Computed values

At the B1WC level, Cs2MnF6 (cesium hexafluoromanganate(IV)) (space group #164) (-1% (0001) biaxial strain) shows a net magnetic moment of 0.3 μB per atom.
According to DFT-LDA, CeLi2In (space group #225) has a net magnetic moment of 0.2 μB per atom.
According to PBE+U, EuIr2SiGe (space group #129) has a net magnetic moment of 1.4 μB per atom.
According to TPSS, Fe2Co2Ni (space group #160) has a net magnetic moment of 1.8 μB per atom.
According to DFT (PBEsol), Ni4Cu3 (space group I4/mmm) (on the lattice of Zn4Cu3) has a net magnetic moment of 0.3 μB per atom.
At the HISS level, CrZn3 (space group #139) shows a net magnetic moment of 1.0 μB per atom.
At the r2SCAN meta-GGA level, CoNi7 (space group #225) (-1.5% (001) biaxial strain) shows a net magnetic moment of 0.9 μB per atom.
According to r2SCAN meta-GGA, Y2CrTeO8 (space group #65) has a net magnetic moment of 0.2 μB per atom.